At the HSE06 on r2SCAN geometries level, a Ga atom (bonded to 4 O; 2.99 Å from the defect) at an O vacancy holding one H (charge +1; as H on metal; the missing O was bonded to 1 In and 2 Ga; nearest metals Ga at 1.8 Å, In at 2.0 Å, Ga at 2.7 Å, Ga at 3.0 Å and In at 3.2 Å) in amorphous In-Ga mixed oxide with a molar In-to-Ga ratio of 1:1 (remark: such values missed their lab check; a learned potential made the glass) shows a ⁷¹Ga quadrupolar coupling constant C_Q of 9.9 MHz.
At the r2SCAN with semicore states level, a Ga atom (bonded to 4 O at 1.83 to 1.88 Å) (the higher in coupling of 2 such) in amorphous In-Ga mixed oxide with a molar In-to-Ga ratio of 1:5 (non-defective cell, melt-quench realization 1) (remark: such values missed their lab check; a learned potential made the glass) shows a ⁷¹Ga quadrupolar coupling constant C_Q of 24.7 MHz.
At the DFT-r2SCAN level, a Ga atom (bonded to 5 O; to 4 O without the defect; 2.95 Å from the defect) at interstitial H (charge -1; as a hydroxyl; nearest metals Zn at 2.6 Å, In at 2.7 Å, In at 2.7 Å, In at 2.7 Å and In at 2.9 Å) in amorphous InGaZnO4 (cooled at 270 K/ps) (remark: such values missed their lab check; a learned potential made the glass; it may ionize in a larger cell; metals trap two of the electrons, and in HSE06 such forms are almost never as stable as charge +1; the sign means little, as η is near 1) shows a ⁷¹Ga quadrupolar coupling constant C_Q of -15.9 MHz and an asymmetry parameter of the nuclear quadrupole interaction of 0.95.
At the LAK on r2SCAN geometries level, a Ga atom (bonded to 4 O; to 5 O without the defect; 2.05 Å from the defect) at an O vacancy (charge +2; the missing O was bonded to 2 In, 1 Ga and 1 Zn; nearest metals Ga at 2.0 Å, In at 2.1 Å, In at 2.5 Å, Zn at 2.6 Å and Zn at 3.2 Å) in amorphous 4:2:3 indium-gallium-zinc oxide (remark: such values missed their lab check; a learned potential made the glass) shows a ⁷¹Ga quadrupolar coupling constant C_Q of 15.4 MHz.
According to LAK on r2SCAN geometries, a Ga atom (with a share of the trapped electrons; neighbours O at 1.98, 1.99 and 2.02 Å; nearest metal Zn at 2.50 Å; 1.62 Å from the defect) at an O vacancy holding one H (charge -1; as H on metal; the missing O was bonded to 1 In, 1 Ga and 2 Zn; nearest metals Zn at 1.4 Å, Ga at 1.6 Å, Zn at 2.3 Å, In at 2.4 Å and Ga at 3.4 Å) in amorphous 1:3:2 indium-gallium-zinc oxide (remark: such values missed their lab check; a learned potential made the glass; it may ionize in a larger cell; metals trap two of the electrons, and in HSE06 such forms are almost never as stable as charge +1) has a ⁷¹Ga quadrupolar coupling constant C_Q of -29.1 MHz and an asymmetry parameter of the nuclear quadrupole interaction of 0.61.
According to DFT-r2SCAN, a Ga atom (bonded to 5 O; 2.57 Å from the defect) at interstitial H (charge +1; as a hydroxyl; nearest metals Ga at 2.5 Å, Ga at 2.6 Å, Ga at 2.6 Å, In at 2.8 Å and In at 2.9 Å) in amorphous In-Ga mixed oxide with a molar In-to-Ga ratio of 2:1 (remark: such values missed their lab check; a learned potential made the glass) has a ⁷¹Ga quadrupolar coupling constant C_Q of -5.1 MHz and an asymmetry parameter of the nuclear quadrupole interaction of 0.49.
At the HSE06 on r2SCAN geometries level, a Ga atom (bonded to 5 O; 2.22 Å from the defect) at an O vacancy (charge +2; the missing O was bonded to 2 In and 2 Ga; nearest metals Ga at 2.2 Å, In at 2.3 Å, In at 2.5 Å, Ga at 2.8 Å and Zn at 3.3 Å) in amorphous 4:1:1 indium-gallium-zinc oxide (remark: such values missed their lab check; a learned potential made the glass; includes a lasting rearrangement of the glass) shows a ⁷¹Ga quadrupolar coupling constant C_Q of 20.4 MHz.
According to LAK on r2SCAN geometries, a Ga atom (bonded to 4 O; 3.34 Å from the defect) at an O vacancy (charge 0; the missing O was bonded to 2 In and 2 Zn; nearest metals In at 1.7 Å, Zn at 2.1 Å, In at 2.2 Å, Zn at 2.6 Å and Ga at 3.2 Å) in amorphous 3:1:1 indium-gallium-zinc oxide (remark: such values missed their lab check; a learned potential made the glass; the sign means little, as η is near 1) has a ⁷¹Ga quadrupolar coupling constant C_Q of -15.7 MHz.
At the HSE06 on r2SCAN geometries level, a Ga atom (bonded to 4 O; 3.58 Å from the defect) at an O vacancy (charge +2; the missing O was bonded to 2 In and 2 Ga; nearest metals In at 2.1 Å, Ga at 2.4 Å, Ga at 2.5 Å, In at 2.5 Å and Ga at 3.6 Å) in amorphous In-Ga mixed oxide with a molar In-to-Ga ratio of 1:2 (remark: such values missed their lab check; a learned potential made the glass) shows a ⁷¹Ga quadrupolar coupling constant C_Q of 15.9 MHz.
According to LAK on r2SCAN geometries, a Ga atom (bonded to 4 O; 3.27 Å from the defect) at interstitial H (charge -1; as H on metal; nearest metals Zn at 1.6 Å, In at 1.9 Å, Ga at 2.8 Å, In at 2.9 Å and In at 2.9 Å) in amorphous In-Ga-Zn oxide (In:Ga:Zn = 1:2:1) (remark: such values missed their lab check; a learned potential made the glass; usually not the lowest form at this charge; the sign means little, as η is near 1) has a ⁷¹Ga quadrupolar coupling constant C_Q of -14.5 MHz.
At the DFT-r2SCAN level, a Ga atom (bonded to 4 O; 3.88 Å from the defect) at interstitial H (charge -1; as H on metal; nearest metals Ga at 1.6 Å, Ga at 2.0 Å, Ga at 2.7 Å, Ga at 2.8 Å and Ga at 3.2 Å) in Ga2O3 with an amorphous structure (remark: such values missed their lab check; a learned potential made the glass; usually not the lowest form at this charge) shows a ⁷¹Ga quadrupolar coupling constant C_Q of 16.6 MHz and an asymmetry parameter of the nuclear quadrupole interaction of 0.58.
At the DFT-r2SCAN level, a Ga atom (bonded to 4 O; 3.71 Å from the defect) (the lower in coupling of 2 such) at interstitial H (charge -1; as H on metal; nearest metals In at 1.9 Å, In at 1.9 Å, Zn at 3.0 Å, Ga at 3.3 Å and In at 3.4 Å) in amorphous 2:2:1 indium-gallium-zinc oxide (remark: such values missed their lab check; a learned potential made the glass; usually not the lowest form at this charge) shows a ⁷¹Ga quadrupolar coupling constant C_Q of -17.9 MHz and an asymmetry parameter of the nuclear quadrupole interaction of 0.56.
According to HSE06 on r2SCAN geometries, a Ga atom (bonded to 4 O; 3.71 Å from the defect) at an O vacancy holding two H (charge +2; as one H on metal and a hydroxyl; the missing O was bonded to 2 Ga and 2 Zn; nearest metals Ga at 1.8 Å, Zn at 2.6 Å, Zn at 2.9 Å, Ga at 3.0 Å and Zn at 3.1 Å) in amorphous Ga-Zn mixed oxide with a molar Ga-to-Zn ratio of 1:1 (remark: such values missed their lab check; a learned potential made the glass; the sign means little, as η is near 1) has a ⁷¹Ga quadrupolar coupling constant C_Q of 12.2 MHz.
According to LAK on r2SCAN geometries, a Ga atom (bonded to 4 O; 3.27 Å from the defect) at an O vacancy (charge +2; the missing O was bonded to 3 Ga; nearest metals Ga at 2.2 Å, Ga at 2.2 Å, Ga at 2.8 Å, Ga at 3.3 Å and Zn at 3.4 Å) in amorphous Ga-Zn mixed oxide with a molar Ga-to-Zn ratio of 2:1 (remark: such values missed their lab check; a learned potential made the glass; includes a lasting rearrangement of the glass) has a ⁷¹Ga quadrupolar coupling constant C_Q of 19.1 MHz.
At the HSE06 on r2SCAN geometries level, a Ga atom (bonded to 4 O; 3.17 Å from the defect) at an O vacancy (charge +2; the missing O was bonded to 2 In and 2 Zn; nearest metals Zn at 1.9 Å, In at 2.2 Å, In at 2.3 Å, Zn at 2.6 Å and Ga at 3.2 Å) in amorphous 5:1:6 indium-gallium-zinc oxide (remark: such values missed their lab check; a learned potential made the glass) shows a ⁷¹Ga quadrupolar coupling constant C_Q of 28.1 MHz.
According to HSE06 on r2SCAN geometries, a Ga atom (bonded to 4 O; 3.20 Å from the defect) at interstitial H (charge -1; as H on metal; nearest metals Zn at 1.7 Å, In at 1.8 Å, Zn at 2.6 Å, Ga at 3.2 Å and Zn at 3.2 Å) in amorphous 1:1:4 indium-gallium-zinc oxide (remark: such values missed their lab check; a learned potential made the glass; usually not the lowest form at this charge) has a ⁷¹Ga quadrupolar coupling constant C_Q of -12.3 MHz.